Computed values

Within ωB97M-V//r²SCAN+rVV10, SF4 adsorbed on H-terminated Si(100)-(2×1) with one H per dimer atom (coverage 0.85 per nm², reacted: split into SF2 (on Si) and 2 × F (on Si), 2 S-F bonds opened) (remark: not checked against measurements; other products may be lower) is found to have an energy change on reactive adsorption of the gas-phase molecule (negative if exothermic) of -2.84 eV.
tBuOH adsorbed on bare monoclinic HfO2(-111) (coverage 0.76 per nm², reacted: split into C4H9O (on Hf) and H (on O), 1 O-H bond opened) was studied in r²SCAN+rVV10 (remark: other products may be lower), where its energy change on reactive adsorption of the gas-phase molecule (negative if exothermic) equals -1.98 eV.
SF6 adsorbed on the Mo(110)(2×1)-O surface with O in threefold hollows at 1/2 ML (coverage 0.89 per nm², reacted: split into SF3 (on O) and 3 × F (on Mo), 3 S-F bonds opened) was studied in rev-vdW-DF2 (remark: not checked against measurements; other products may be lower), where its energy change on reactive adsorption of the gas-phase molecule (negative if exothermic) equals -4.38 eV.
Within rev-vdW-DF2//r²SCAN+rVV10, H2S adsorbed on the clean α-Al2O3(0001) surface (coverage 0.73 per nm², reacted: split into SH (on Al) and H (on O), 1 S-H bond opened) (remark: not checked against measurements; other products may be lower) is found to have an energy change on reactive adsorption of the gas-phase molecule (negative if exothermic) of -1.48 eV.
atomic N adsorbed on α-cristobalite SiO2(101) with 4.9 single silanols per nm² (coverage 0.61 per nm², reacted: NH (with H from the surface, on O)) was studied in HSE06-D3//r²SCAN+rVV10 (remark: the same calculation in r2SCAN+rVV10 missed its lab check; other products may be lower), where its energy change on reactive adsorption of the gas-phase molecule (negative if exothermic) equals -1.80 eV.
SiHMe3 adsorbed on bare monoclinic ZrO2(-111) (coverage 0.75 per nm², reacted: split into SiC3H9 (on O) and H (on Zr), 1 Si-H bond opened) was studied in ωB97M-V//r²SCAN+rVV10 (remark: not checked against measurements; other products may be lower), where its energy change on reactive adsorption of the gas-phase molecule (negative if exothermic) equals -1.60 eV.
InMe3 adsorbed on chlorinated rutile TiO2(110), with 2.6 terminal Cl and 2.6 bridging Cl per nm² (coverage 0.87 per nm², reacted: split into InCH3 (on Cl and O) and C2H6 (unbound), 2 In-C bonds opened and 1 C-C bond formed) was studied in r²SCAN+rVV10 (remark: not checked against measurements; depends on the slab's thickness; other products may be lower), where its energy change on reactive adsorption of the gas-phase molecule (negative if exothermic) equals -3.10 eV.
Within HSE06-D3//r²SCAN+rVV10, methanol on the bare AlN(10-10) surface (coverage 1.08 per nm², reacted: split into CH3O (on Al) and H (on N), 1 O-H bond opened) (remark: not checked against measurements; other products may be lower) is found to have an energy change on reactive adsorption of the gas-phase molecule (negative if exothermic) of -3.12 eV.
Within vdW-DF2, NEt3 adsorbed on Ru(0001), with a full layer of H in fcc hollows (coverage 0.99 per nm², reacted: C6H16N (with H from the surface, unbound)) (remark: not checked against measurements; other products may be lower) is found to have an energy change on reactive adsorption of the gas-phase molecule (negative if exothermic) of -0.58 eV.
F2 adsorbed on the clean, buckled-dimer Ge(100)-p(2×2) surface (coverage 0.78 per nm², reacted: split into 2 × F (on Ge), 1 F-F bond opened) was studied in HSE06-D3//r²SCAN+rVV10 (remark: the same calculation in r2SCAN+rVV10 missed its lab check), where its energy change on reactive adsorption of the gas-phase molecule (negative if exothermic) equals -7.45 eV.
the SiH2I2/β-Ga2O3(010) adsorption system, bare surface (coverage 0.73 per nm², reacted: split into SiH2 (on O) and 2 × I (on Ga), 2 I-Si bonds opened) was studied in rev-vdW-DF2//r²SCAN+rVV10 (remark: not checked against measurements; the surface is metastable, as it has a lower form; other products may be lower), where its energy change on reactive adsorption of the gas-phase molecule (negative if exothermic) equals -4.56 eV.
hexafluoroacetylacetone (enol) adsorbed on bare rutile SnO2(110) (coverage 0.78 per nm², reacted: split into C5HO2F6 (on Sn) and H (on O), 1 O-H bond opened) was studied in HSE06-D3//r²SCAN+rVV10 (remark: not checked against measurements; depends on the slab's thickness; other products may be lower), where its energy change on reactive adsorption of the gas-phase molecule (negative if exothermic) equals -3.05 eV.